ZrTaSi [Pnma]
functional: r²SCAN
interband part of Im ε(ω) at a photon energy of 0.5 eV: 53
interband part of Im ε(ω) at a photon energy of 0.75 eV: 40
interband part of Im ε(ω) at a photon energy of 1 eV: 34
interband part of Im ε(ω) at a photon energy of 1.25 eV: 27
interband part of Im ε(ω) at a photon energy of 1.5 eV: 24
interband part of Im ε(ω) at a photon energy of 2 eV: 20

Ti6Ni7Al16 [Fm-3m]
functional: r²SCAN
interband part of Im ε(ω) at a photon energy of 0.5 eV: 57
interband part of Im ε(ω) at a photon energy of 0.75 eV: 36
interband part of Im ε(ω) at a photon energy of 1 eV: 32
interband part of Im ε(ω) at a photon energy of 1.25 eV: 31
interband part of Im ε(ω) at a photon energy of 1.5 eV: 27
interband part of Im ε(ω) at a photon energy of 2 eV: 27

Ta2Co3Rh3 [Pmmm]
functional: r²SCAN
interband part of Im ε(ω) at a photon energy of 3 eV: 32
interband part of Im ε(ω) at a photon energy of 5 eV: 10

ZrNi2P2 [I4/mmm]
functional: r²SCAN
interband part of Im ε(ω) at a photon energy of 3 eV: 14
interband part of Im ε(ω) at a photon energy of 5 eV: 7.8

Y6ON5 [C2/m]
functional: r²SCAN
interband part of Im ε(ω) at a photon energy of 0.5 eV: 1.2
interband part of Im ε(ω) at a photon energy of 0.75 eV: 0.35
interband part of Im ε(ω) at a photon energy of 1 eV: 0.17
interband part of Im ε(ω) at a photon energy of 1.25 eV: 0.10
interband part of Im ε(ω) at a photon energy of 1.5 eV: 0.07
interband part of Im ε(ω) at a photon energy of 2 eV: 0.04

Hf2Fe3Ir [R-3m]
functional: r²SCAN
interband part of Im ε(ω) at a photon energy of 3 eV: 17
interband part of Im ε(ω) at a photon energy of 5 eV: 8.7

VB [I4_1/amd]
functional: r²SCAN
interband part of Im ε(ω) at a photon energy of 0.5 eV: 61
interband part of Im ε(ω) at a photon energy of 0.75 eV: 50
interband part of Im ε(ω) at a photon energy of 1 eV: 38
interband part of Im ε(ω) at a photon energy of 1.25 eV: 29
interband part of Im ε(ω) at a photon energy of 1.5 eV: 26
interband part of Im ε(ω) at a photon energy of 2 eV: 23

Sc2MoB6 [P6/mmm]
functional: r²SCAN
interband part of Im ε(ω) at a photon energy of 0.5 eV: 44
interband part of Im ε(ω) at a photon energy of 0.75 eV: 38
interband part of Im ε(ω) at a photon energy of 1 eV: 34
interband part of Im ε(ω) at a photon energy of 1.25 eV: 29
interband part of Im ε(ω) at a photon energy of 1.5 eV: 24
interband part of Im ε(ω) at a photon energy of 2 eV: 19

BaAuGa2 [Cmcm]
functional: r²SCAN
interband part of Im ε(ω) at a photon energy of 0.5 eV: 48
interband part of Im ε(ω) at a photon energy of 0.75 eV: 30
interband part of Im ε(ω) at a photon energy of 1 eV: 24
interband part of Im ε(ω) at a photon energy of 1.25 eV: 20
interband part of Im ε(ω) at a photon energy of 1.5 eV: 21
interband part of Im ε(ω) at a photon energy of 2 eV: 14

Ni2Rh4GaAl [P4/mmm]
functional: r²SCAN
interband part of Im ε(ω) at a photon energy of 0.5 eV: 9.1
interband part of Im ε(ω) at a photon energy of 0.75 eV: 9.3
interband part of Im ε(ω) at a photon energy of 1 eV: 25
interband part of Im ε(ω) at a photon energy of 1.25 eV: 43
interband part of Im ε(ω) at a photon energy of 1.5 eV: 41
interband part of Im ε(ω) at a photon energy of 2 eV: 36

MgGa2 [P6/mmm]
functional: r²SCAN
interband part of Im ε(ω) at a photon energy of 0.5 eV: 85
interband part of Im ε(ω) at a photon energy of 0.75 eV: 75
interband part of Im ε(ω) at a photon energy of 1 eV: 46
interband part of Im ε(ω) at a photon energy of 1.25 eV: 46
interband part of Im ε(ω) at a photon energy of 1.5 eV: 27
interband part of Im ε(ω) at a photon energy of 2 eV: 19

WMo [Imma]
functional: r²SCAN
interband part of Im ε(ω) at a photon energy of 3 eV: 24
interband part of Im ε(ω) at a photon energy of 5 eV: 27

Mg2AgIn [P4/mmm]
functional: r²SCAN
interband part of Im ε(ω) at a photon energy of 0.5 eV: 89
interband part of Im ε(ω) at a photon energy of 0.75 eV: 55
interband part of Im ε(ω) at a photon energy of 1 eV: 35
interband part of Im ε(ω) at a photon energy of 1.25 eV: 25
interband part of Im ε(ω) at a photon energy of 1.5 eV: 22
interband part of Im ε(ω) at a photon energy of 2 eV: 19

Hf4InC3 [P6_3/mmc]
functional: r²SCAN
interband part of Im ε(ω) at a photon energy of 3 eV: 12
interband part of Im ε(ω) at a photon energy of 5 eV: 9.7

Y5Cu4In [P4/mmm]
functional: r²SCAN
interband part of Im ε(ω) at a photon energy of 3 eV: 11
interband part of Im ε(ω) at a photon energy of 5 eV: 7.7

Mg5InGa [P4/mmm]
functional: r²SCAN
interband part of Im ε(ω) at a photon energy of 0.5 eV: 98
interband part of Im ε(ω) at a photon energy of 0.75 eV: 51
interband part of Im ε(ω) at a photon energy of 1 eV: 25
interband part of Im ε(ω) at a photon energy of 1.25 eV: 27
interband part of Im ε(ω) at a photon energy of 1.5 eV: 37
interband part of Im ε(ω) at a photon energy of 2 eV: 21

Fe7Zn [Fm-3m]
functional: r²SCAN
interband part of Im ε(ω) at a photon energy of 3 eV: 13
interband part of Im ε(ω) at a photon energy of 5 eV: 5.0

Ca2Zn4AlGe3 [P-4m2]
functional: r²SCAN
interband part of Im ε(ω) at a photon energy of 0.5 eV: 14
interband part of Im ε(ω) at a photon energy of 0.75 eV: 15
interband part of Im ε(ω) at a photon energy of 1 eV: 14
interband part of Im ε(ω) at a photon energy of 1.25 eV: 15
interband part of Im ε(ω) at a photon energy of 1.5 eV: 12
interband part of Im ε(ω) at a photon energy of 2 eV: 22

Nb2PdPt6 [C2/m]
functional: r²SCAN
interband part of Im ε(ω) at a photon energy of 3 eV: 27
interband part of Im ε(ω) at a photon energy of 5 eV: 8.7

alpha-CeAl3 [P63/mmc]
functional: r²SCAN
interband part of Im ε(ω) at a photon energy of 3 eV: 14
interband part of Im ε(ω) at a photon energy of 5 eV: 8.7

Y2ScPt7P3 [I-4m2]
functional: r²SCAN
interband part of Im ε(ω) at a photon energy of 3 eV: 12
interband part of Im ε(ω) at a photon energy of 5 eV: 9.4

ScIn [P4/mmm]
functional: r²SCAN
interband part of Im ε(ω) at a photon energy of 3 eV: 14
interband part of Im ε(ω) at a photon energy of 5 eV: 11

Ti4InSbN2 [P-6m2]
functional: r²SCAN
interband part of Im ε(ω) at a photon energy of 0.5 eV: 51
interband part of Im ε(ω) at a photon energy of 0.75 eV: 38
interband part of Im ε(ω) at a photon energy of 1 eV: 38
interband part of Im ε(ω) at a photon energy of 1.25 eV: 32
interband part of Im ε(ω) at a photon energy of 1.5 eV: 25
interband part of Im ε(ω) at a photon energy of 2 eV: 19

UCu2Si2 [I4/mmm]
functional: r²SCAN
interband part of Im ε(ω) at a photon energy of 0.5 eV: 55
interband part of Im ε(ω) at a photon energy of 0.75 eV: 43
interband part of Im ε(ω) at a photon energy of 1 eV: 38
interband part of Im ε(ω) at a photon energy of 1.25 eV: 24
interband part of Im ε(ω) at a photon energy of 1.5 eV: 18
interband part of Im ε(ω) at a photon energy of 2 eV: 21

La3Mg5 [Im-3m]
functional: r²SCAN
interband part of Im ε(ω) at a photon energy of 0.5 eV: 82
interband part of Im ε(ω) at a photon energy of 0.75 eV: 51
interband part of Im ε(ω) at a photon energy of 1 eV: 48
interband part of Im ε(ω) at a photon energy of 1.25 eV: 33
interband part of Im ε(ω) at a photon energy of 1.5 eV: 19
interband part of Im ε(ω) at a photon energy of 2 eV: 15

Pd2SnTe [P-6m2]
functional: r²SCAN
interband part of Im ε(ω) at a photon energy of 0.5 eV: 15
interband part of Im ε(ω) at a photon energy of 0.75 eV: 28
interband part of Im ε(ω) at a photon energy of 1 eV: 32
interband part of Im ε(ω) at a photon energy of 1.25 eV: 37
interband part of Im ε(ω) at a photon energy of 1.5 eV: 34
interband part of Im ε(ω) at a photon energy of 2 eV: 19

MgPt9Zn2 [P4/mmm]
functional: r²SCAN
interband part of Im ε(ω) at a photon energy of 0.5 eV: 53
interband part of Im ε(ω) at a photon energy of 0.75 eV: 38
interband part of Im ε(ω) at a photon energy of 1 eV: 37
interband part of Im ε(ω) at a photon energy of 1.25 eV: 40
interband part of Im ε(ω) at a photon energy of 1.5 eV: 31
interband part of Im ε(ω) at a photon energy of 2 eV: 26

Ba2LaSe3 [P-3m1]
functional: r²SCAN+rVV10
interband part of Im ε(ω) at a photon energy of 3 eV: 0.70
interband part of Im ε(ω) at a photon energy of 5 eV: 6.1

Fe3PtN [Pm-3m]
functional: r²SCAN
interband part of Im ε(ω) at a photon energy of 3 eV: 16
interband part of Im ε(ω) at a photon energy of 5 eV: 11

AgNiSe2 [R-3m]
functional: r²SCAN
interband part of Im ε(ω) at a photon energy of 0.5 eV: 50
interband part of Im ε(ω) at a photon energy of 0.75 eV: 28
interband part of Im ε(ω) at a photon energy of 1 eV: 11
interband part of Im ε(ω) at a photon energy of 1.25 eV: 17
interband part of Im ε(ω) at a photon energy of 1.5 eV: 19
interband part of Im ε(ω) at a photon energy of 2 eV: 14

AuGaCl5 [C2/c]
functional: r²SCAN+rVV10
interband part of Im ε(ω) at a photon energy of 3 eV: 0.29
interband part of Im ε(ω) at a photon energy of 5 eV: 1.4

ScNbC [Pmmn]
functional: r²SCAN
interband part of Im ε(ω) at a photon energy of 3 eV: 9.9
interband part of Im ε(ω) at a photon energy of 5 eV: 10